Simulation summary

crystal	space group	system	functional	remark	formation energy E<sub>f</sub> [eV]
Y2Pt5Si2	P4/mmm	neutral Pt vacancy (next to 2 Si), 36-atom cell, from the pure elements	DFT (r2SCAN)	-	1.79
intermetallic Sr<sub>2</sub>Mg<sub>5</sub>In<sub>3</sub>	P-4m2, #115	neutral In antisite on the Mg site (site 1 of 4), pure-element reservoirs, 30-atom supercell	DFT (PBEsol)	-	-0.65
intermetallic Zr<sub>2</sub>AgZn<sub>6</sub>	P6/mmm, #191	neutral Zr antisite on the Zn site, pure-element reservoirs, 27-atom supercell	DFT (r2SCAN)	-	0.97
intermetallic La<sub>5</sub>Zn<sub>3</sub>	P4/mmm, #123	neutral Zn interstitial, 32-atom cell, Zn-rich growth conditions	DFT (PBEsol)	-	0.89
intermetallic Pt<sub>4</sub>Cu<sub>3</sub>Al<sub>3</sub>	P3m1, #156	neutral Pt monovacancy (next to 4 Al and 4 Cu), pure-element reservoirs, 30-atom supercell	rev-vdW-DF2	doubtful: it includes the strain energy of another functional's geometry	1.51
Y3RhSi3	P-1	neutral Y interstitial, 28-atom cell, from the pure elements	DFT (r2SCAN)	-	4.28
intermetallic V<sub>15</sub>W	Cmmm, #65	neutral vanadium monovacancy (site 1 of 7), 32-atom cell, W-rich growth conditions	DFT (PBEsol)	-	2.90
intermetallic Rh<sub>14</sub>CuAl	P4/mmm, #123	neutral Rh monovacancy (site 5 of 5), pure-element reservoirs, 32-atom supercell	hybrid DFT (HSE06)	doubtful: it includes the strain energy of another functional's geometry	2.19
Fr<sub>2</sub>TlTaO<sub>4</sub> (francium thallium tantalum oxide)	Imm2, #44	neutral Tl monovacancy, pure-element reservoirs, 32-atom supercell	DFT (PBEsol)	doubtful: the cell isn't fully relaxed	1.65
intermetallic La<sub>3</sub>Rh<sub>2</sub>CuIn<sub>3</sub>	P31m, #157	neutral La antisite on the In site, pure-element reservoirs, 27-atom supercell	PET-OMat-S (machine-learned potential)	-	0.66
Pt<sub>5</sub>TlP (platinum thallium phosphide)	P4/mmm, #123	neutral Tl antisite on the Pt site (11-fold site), pure-element reservoirs, 28-atom supercell	optPBE-vdW	doubtful: it includes the strain energy of another functional's geometry	2.84
ordered Cd<sub>0.8</sub>Zn<sub>0.2</sub>S<sub>0.2</sub>Te<sub>0.8</sub>	Cm, #8	neutral Te monovacancy (site 2 of 4), pure-element reservoirs, 30-atom supercell	hybrid DFT (HSE06)	doubtful: it includes the strain energy of another functional's geometry	2.60
Ca2AuCu3Ge4	P-4m2	neutral Au-on-Ge antisite (site 1 of 3), 30-atom cell, from the pure elements	DFT-LDA	doubtful: it includes the strain energy of another functional's geometry	0.07
ordered Hg<sub>0.25</sub>Zn<sub>0.75</sub>Se<sub>0.25</sub>Te<sub>0.75</sub>	Amm2, #38	neutral Zn monovacancy (next to 1 Se and 3 Te), pure-element reservoirs, 32-atom supercell	hybrid DFT (HSE06)	doubtful: it includes the strain energy of another functional's geometry	2.69
Mo6IrPt	Pm-3	neutral Mo vacancy, 32-atom cell, from the pure elements	PET-OMat-S (machine-learned potential)	-	2.23
Ga8P7As	R3	neutral Ga vacancy (site 4 of 4), 32-atom cell, from the pure elements	PET-OMat-S+D3(BJ) (machine-learned potential)	-	2.61
intermetallic Mo<sub>2</sub>Ir<sub>3</sub>Co<sub>3</sub>	Pm, #6	neutral Co antisite on the Ir site (site 1 of 3), pure-element reservoirs, 32-atom supercell	optPBE-vdW	doubtful: it includes the strain energy of another functional's geometry	0.41
Hf<sub>5</sub>Co<sub>2</sub>Sb (hafnium cobalt antimonide)	Fmmm, #69	neutral Hf antisite on the Co site, pure-element reservoirs, 32-atom supercell	DFT (PBEsol)	doubtful: it relaxed to a cell whose proportions differ from the given one's by over 8%	2.40
B6P5Sb	Cm	neutral Cu interstitial, 48-atom cell, from the pure elements	DFT (r2SCAN)	-	4.16
intermetallic Ti<sub>5</sub>Rh<sub>3</sub>	Im-3m, #229	neutral Rh antisite on the Ti site (next to 8 Ti), 32-atom cell, Rh-rich growth conditions	MACE-MPA-0 (machine-learned potential)	-	-2.19
NaAg<sub>2</sub>AlF<sub>6</sub> (sodium silver aluminum fluoride)	R-3, #148	neutral H in an interstitial position, pure-element reservoirs, 30-atom supercell	DFT (r2SCAN)	-	1.72
stillwellite-type strontium borophosphate	-	neutral O monovacancy (next to 1 B and 1 P), pure-element reservoirs, 24-atom supercell	DFT (r2SCAN)	-	5.20
intermetallic Mg<sub>3</sub>Ir<sub>2</sub>RhIn<sub>3</sub>	P-62m, #189	neutral In antisite on the Ir site, pure-element reservoirs, 27-atom supercell	hybrid DFT (HSE06)	doubtful: it includes the strain energy of another functional's geometry	0.89
Rb<sub>6</sub>AlSb<sub>3</sub> (rubidium aluminum antimonide)	P2<sub>1</sub>/m, #11	neutral Rb interstitial, pure-element reservoirs, 40-atom supercell	DFT (r2SCAN)	doubtful	1.47